B₆Sb₅P (P31m) | PET-OMAD-S (machine-learned potential) | volume: 16.5 Å³/atom
SnHfSiGeO7 (P1) | optPBE-vdW | volume: 13.6 Å³/atom
Ni₄LiCu (P2/m) | r2SCAN+rVV10 | volume: 10.7 Å³/atom
PbB2SiO6 (R-3) | MACE-MPA-0 (machine-learned potential) | volume: 10.6 Å³/atom